r2SCAN+rVV10 run on As2 I1 Sb5 Ta10 [Pm] finished: net magnetization = 0.00 Bohr magnetons per atom
HSE06+D3 run on As2 Ba1 Cd1 Zn1 [Pnma] finished: net magnetization = 0.00 Bohr magnetons per atom